Calculated properties

According to DFT (r2SCAN), aluminum-doped silicon (Fd-3m) with a substitutional dopant concentration of 3.9×10²⁰ cm⁻³ (0.781 at.%) (periodic array of neutral dopants, at the undoped r2SCAN lattice, site symmetry -43m) (remark: not checked against measurements) has a mean nearest-neighbor distance of Al of 2.415 Å, a displacement of Al from the lattice site of 0.00 Å and a mean nearest-neighbor distance of the replaced atom in the undoped host of 2.357 Å.

At the DFT (r2SCAN) level, F-43m 3C-SiC with Al impurities filling 6.25% of the Si sites (N_Al = 3.0×10²¹ cm⁻³) (periodic array of neutral dopants, at the undoped r2SCAN lattice, site symmetry -43m) (remark: not checked against measurements) shows a mean nearest-neighbor distance of Al of 1.975 Å, a displacement of Al from the lattice site of 0.00 Å and a mean nearest-neighbor distance of the replaced atom in the undoped host of 1.887 Å.